First-principles data

bare Mo(110) versus amorphous TiO2 with 4.1 OH per nm², initial uptake of bis(cyclopentadienyl)dihydridomolybdenum with no inhibitor, precursor at 10 Pa | transition-state theory on r2SCAN+rVV10 (no better than guessing on published processes) (remark: this method missed its lab check on sticking probabilities; first steps on ideal surfaces, not a film's selectivity; one patch of a glass that a learned potential made; this approach missed its lab check on selectivity; uptake on Mo(110) may be too high) | lg of the substrate-to-substrate uptake rate ratio, Mo(110) divided by TiO2, T = 250 °C: 5.1 | lg of the substrate-to-substrate uptake rate ratio, Mo(110) divided by TiO2, T = 350 °C: 4.8